compound & case & method & remark & result \\
\hline
uncovered (110) face of tungsten & C atom (in CH3; bonded to 3 H, and to 3 W of the surface) of reacted SiMe3(NHSiMe3) (split into C5H16NSi2 (on W) and CH3 (on W)), coverage = 0.88/nm2 & r²SCAN ΔSCF on r²SCAN+rVV10 geometries & its lab check passed, but had no case like this; other products may be lower & C 1s core-level binding energy (CLBE, Fermi-level reference, aligned to one measured peak) 284.41 eV \\
pristine RuAl(110) & C atom (bonded to H and 2 C, and to 2 Ru of the surface; one of 2 alike) of intact adsorbed CoCp2, coverage = 1.00/nm2 & r²SCAN ΔSCF on r²SCAN+rVV10 geometries & its lab check passed, but had no case like this; partly dissociated, with a bond stretched by over 18%; at best metastable, as a reacted form is lower & C 1s core-level binding energy (CLBE, Fermi-level reference, aligned to one measured peak) 284.68 eV \\
0.25 ML O(fcc)/Ir(111)-(2×2) & C atom (in CH3; bonded to 3 H, and to O of the surface) of reacted AlMe2(OiPr) (split into C4H10AlO (on Ir and O) and CH3 (on O)), coverage = 0.98/nm2 & r²SCAN ΔSCF on r²SCAN+rVV10 geometries & its lab check passed, but had no case like this; other products may be lower & C 1s core-level binding energy (CLBE, Fermi-level reference, aligned to one measured peak) 285.57 eV \\
α-cristobalite SiO$_2$ (101) with silanol number α$_{OH}$ = 4.9 nm⁻² (single silanols) & C atom (in a molecule with no bond to the surface; bonded to 3 H and Si; one of 3 alike) of intact adsorbed SiMe3(OMe), coverage = 0.61/nm2 & r²SCAN ΔSCF on r²SCAN+rVV10 geometries & its lab check passed, but had no case like this & binding energy E$_b$ of the carbon 1s level with respect to the vacuum level of the surface without adsorbates (calibrated to one measured line) 289.78 eV \\
bare C54-TiSi2(001) & C atom (bonded to 3 F and C; C-F 1.32 to 1.41 Å, C-C 1.52 Å) of intact adsorbed hexafluoroacetylacetone (enol), coverage 0.64 per nm² & r²SCAN ΔSCF on r²SCAN+rVV10 geometries & its lab check passed, but had no case like this; the thin slab distorts; the surface is metastable, as it has a lower form & C 1s core-level binding energy (CLBE, Fermi-level reference, aligned to one measured peak) 292.31 eV \\
amorphous Al$_2$O$_3$ surface with OH at an areal density of 7.2 nm⁻² & C atom (bonded to H and 2 C) of intact adsorbed acetylacetone (enol), coverage = 0.90/nm2 & r²SCAN ΔSCF on r²SCAN+rVV10 geometries & one small patch, and a learned potential made the glass; the surface is metastable, as it has a lower form & binding energy E$_b$ of the carbon 1s level with respect to the vacuum level of the surface without adsorbates (calibrated to one measured line) 290.43 eV \\
TiN(111), with a full layer of O in the places of the next N, and H on one O in three & C atom (bonded to 2 H, C and Al; one of 3 alike) of intact adsorbed AlEt3, coverage 1.08 per nm² & PBEsol ΔSCF on r²SCAN+rVV10 geometries & its lab check passed, but had no case like this; an idealized termination; the hole is probably overscreened in this small cell & C 1s core-level binding energy (CLBE, Fermi-level reference, aligned to one measured peak) 283.73 eV \\
amorphous HfO$_2$ surface with OH at an areal density of 6.7 nm⁻² & C atom (bonded to H, 2 C and Hf; one of 5 alike) of intact adsorbed HfCp(NMe2)3, coverage = 0.84/nm2 & r²SCAN ΔSCF on r²SCAN+rVV10 geometries & its lab check passed, but had no case like this; one small patch, and a learned potential made the glass; at best metastable, as a reacted form is lower; a bond of the surface opens & binding energy E$_b$ of the carbon 1s level with respect to the vacuum level of the surface without adsorbates (calibrated to one measured line) 289.26 eV \\
H/Si(100)-(2×1) (1 ML, one H per dimer atom) & C atom (in C11H21O2; bonded to 2 C and O) of reacted 2,2,6,6-tetramethyl-3,5-heptanedione (enol) (turned into C11H21O2 (with H from the slab, on Si)), coverage = 0.42/nm2 & PBEsol ΔSCF on r²SCAN+rVV10 geometries & its lab check passed, but had no case like this; other products may be lower & binding energy E$_b$ of the carbon 1s level with respect to the vacuum level of the surface without adsorbates (calibrated to one measured line) 290.49 eV \\
uncovered (0001) face of cobalt & C atom (in C4H4S; bonded to H and C, and to 3 Co of the surface) of reacted thiophene (rearranged), coverage = 1.19/nm2 & RPBE ΔSCF on r²SCAN+rVV10 geometries & its lab check passed, but had no case like this; other products may be lower & C 1s core-level binding energy (CLBE, Fermi-level reference, aligned to one measured peak) 283.77 eV \\
uncovered (110) face of molybdenum & C atom (bonded to H and 2 C, and to Mo of the surface) of intact adsorbed (benzene)(1,3-cyclohexadiene)ruthenium, coverage = 0.89/nm2 & PBEsol ΔSCF on r²SCAN+rVV10 geometries & its lab check passed, but had no case like this; partly dissociated, with a bond stretched by over 18% & C 1s core-level binding energy (CLBE, Fermi-level reference, aligned to one measured peak) 283.77 eV \\
gaseous bis(N,N'-diisopropylacetamidinato)magnesium (Mg(iPr-amd)2) & C atom (bonded to H, N and 2 C; one of 4 alike), free molecule & PBEsol ΔSCF on r²SCAN+rVV10 geometries & its lab check passed, but lacked some of these elements & C 1s ionization potential (IP, relative to vacuum, aligned to one experimental line) 290.96 eV; ΔBE(C 1s) vs. gas-phase CH$_4$ (reference C bonded to 4 H) 0.12 eV \\
bare NiAl(110) & C atom (bonded to 2 H, C and S) of intact adsorbed EtSH, coverage 1.08 per nm² & r²SCAN ΔSCF on r²SCAN+rVV10 geometries & its lab check passed, but had no case like this & C 1s core-level binding energy (CLBE, Fermi-level reference, aligned to one measured peak) 285.36 eV \\
(2×2)-O_hcp/Ru(0001) at θ_O = 0.25 & C atom (bonded to H, C and N; C-C 1.36 Å, C-N 1.38 Å) of intact adsorbed imidazole, coverage = 0.99/nm2 & PBEsol ΔSCF on r²SCAN+rVV10 geometries & its lab check passed, but had no case like this & C 1s core-level binding energy (CLBE, Fermi-level reference, aligned to one measured peak) 285.27 eV \\
non-crystalline Si$_3$N$_4$ functionalized with NH$_2$ at 4.3 groups/nm² and NH at 4.3 groups/nm² & C atom (bonded to 3 H and Al; one of 2 alike) of intact adsorbed AlMe2Cl, coverage = 0.86/nm2 & PBEsol ΔSCF on r²SCAN+rVV10 geometries & its lab check passed, but had no case like this; one small patch, and a learned potential made the glass; the surface is metastable, as it has a lower form & binding energy E$_b$ of the carbon 1s level with respect to the vacuum level of the surface without adsorbates (calibrated to one measured line) 287.15 eV \\
gaseous bis(cyclopentadienyl)dihydridotungsten (WCp2H2) & C atom (bonded to H, 2 C and W; one of 10 alike), isolated molecule & PBEsol ΔSCF on r²SCAN+rVV10 geometries & its lab check passed, but lacked some of these elements & C 1s ionization potential (IP, relative to vacuum, aligned to one experimental line) 290.29 eV; ΔBE(C 1s) vs. gas-phase CH$_4$ (reference C bonded to 4 H) -0.55 eV \\
bare cubic TaN(100), distorted & C atom (in C6H15NSi; bonded to H, N and 2 C; one of 2 alike) of reacted SiH3(NiPr2) (split into C6H16NSi (on N and Ta) and H (on Ta)), coverage 0.65 per nm² & PBEsol ΔSCF on r²SCAN+rVV10 geometries & its lab check passed, but had no case like this; the thin slab distorts; the surface is metastable, as it has a lower form; the slab is probably too thin, so it may be 0.4 eV off; other products may be lower & C 1s core-level binding energy (CLBE, Fermi-level reference, aligned to one measured peak) 286.29 eV \\
bare Si$_{0.5}$Ge$_{0.5}$(100) in the p(2×2) buckled-dimer reconstruction & C atom (bonded to 2 C and O) of intact adsorbed hexafluoroacetylacetone (enol), coverage = 0.82/nm2 & HSE06 ΔSCF on r²SCAN+rVV10 geometries & its lab check passed, but had no case like this; one random arrangement of the alloy; less sure, as electrons probably drifted into a level that the hole pulls down & binding energy E$_b$ of the carbon 1s level with respect to the vacuum level of the surface without adsorbates (calibrated to one measured line) 291.61 eV \\
Ge(100)-(2×1), with one H on each dimer atom & C atom (in C3H9Si; bonded to 3 H and Si; one of 3 alike) of the adsorbed product of the step Ge-H* + SiMe3(NMe2) → Ge-SiMe3* + HNMe2, coverage 0.78 per nm² & PBEsol ΔSCF on r²SCAN+rVV10 geometries & its lab check passed, but had no case like this; the product may have lower forms & binding energy E$_b$ of the carbon 1s level with respect to the vacuum level of the surface without adsorbates (calibrated to one measured line) 288.83 eV \\
gaseous 1-dimethylamino-2-propanol (Hdmap) & C atom (bonded to H, O and 2 C), free molecule & r²SCAN ΔSCF on r²SCAN+rVV10 geometries & - & C 1s ionization potential (IP, relative to vacuum, aligned to one experimental line) 291.87 eV; ΔBE(C 1s) vs. gas-phase CH$_4$ (reference C bonded to 4 H) 1.03 eV; initial-state contribution to the C 1s core-level shift relative to C bonded to 4 H in gas-phase CH$_4$ 1.86 eV; C 1s final-state shift (screening part only) vs. C bonded to 4 H in CH$_4$(g) -0.83 eV \\
NH$_2$/NH$_3$-terminated AlN(0001) (3:1, one adsorbate on each top Al atom) & C atom (in C4HF5; bonded to 2 F and C, and to N of the surface) of reacted hexafluorobutadiene (split into C4HF5 (with H from the slab, on N) and F (with no bond to the surface)), coverage = 1.00/nm2 & r²SCAN ΔSCF on r²SCAN+rVV10 geometries & its lab check passed, but had no case like this; the slab has an unscreened polarization field; the slab's own field lowers the top's lines by roughly 0.55 eV against the substrate's; other products may be lower & binding energy E$_b$ of the carbon 1s level with respect to the vacuum level of the surface without adsorbates (calibrated to one measured line) 293.82 eV \\
uncovered (111) face of rhodium & C atom (in C5O5W; bonded to O and W, and to Rh of the surface; one of 2 alike) of the adsorbed product of the step W(CO)5* → W(CO)4* + CO* (earlier: W(CO)6 dissociates at its bond to CO), coverage = 1.01/nm2 & RPBE ΔSCF on r²SCAN+rVV10 geometries & its lab check passed, but had no case like this; the product may have lower forms & C 1s core-level binding energy (CLBE, Fermi-level reference, aligned to one measured peak) 285.27 eV \\
bare CoSi2(111), ending in a Si-Co-Si trilayer & C atom (in C8H21N2Si; bonded to N and 3 C; C-N 1.48 Å, C-C 1.52 to 1.53 Å) of reacted SiH2(NHtBu)2 (split into C8H21N2Si (on Co and Si) and H (on Co and Si)), coverage 0.91 per nm² & PBEsol ΔSCF on r²SCAN+rVV10 geometries & its lab check passed, but had no case like this; other products may be lower; the hole is probably overscreened in this small cell; a charge-transfer final state, so the main line may lie higher & C 1s core-level binding energy (CLBE, Fermi-level reference, aligned to one measured peak) 286.26 eV \\